[r²SCAN+rVV10] amorphous Si3N4 with NH2 and NH surface densities of 4.3 and 4.3 nm⁻², respectively, C atom (in a molecule with no bond to the surface; bonded to 2 O and C) of intact adsorbed acetic acid, adsorbate coverage of 0.86 per nm² (remark: one small patch, and a learned potential made the glass; the surface is metastable, as it has a lower form): minimum C–O bond length = 1.22 Å, longest C-O bond distance = 1.32 Å, carbon–carbon bond length = 1.51 Å, z − z(top heavy atom of the adsorbate-free surface) = 0.3 Å